Calculated properties

Within ωB97M-V//r2SCAN+rVV10, the reaction Zr(HCOO)* + F* + HCOOH(g) → Zr(HCOO)2* + HF(g) at the added Zr atom (originally bonded to 6 F) on β-phase ZrF4(100) with a single added ZrF4 unit (cell area 1.54 nm²) (remark: not checked against measurements) is found to have a reaction energy of the ligand's uptake of -0.58 eV.